Calculated properties

## a-In2O3, 11 non-hydroxyl O atoms (those within 4 Å of the defect) at interstitial H (charge +1; as a hydroxyl; nearest metals In at 2.4 Å, In at 2.7 Å, In at 2.8 Å, In at 2.9 Å and In at 3.7 Å)
r²SCAN results
remark: not checked against measurements; a learned potential made the glass; without the cell's charged background, about 0.2 eV higher per unit of positive charge
average defect-induced change in the initial-state O 1s binding energy of the same atoms: 0.10 eV